DFT (r2SCAN) gives a dilute Ge solute in HfZr5N5 (C2/m) a heat of solution of Ge on N's site of 1.79 eV, a heat of solution of Ge on N's site at saturation of 3.93 eV and a change of volume by one atom of Ge on N's site of 17.4 Å³.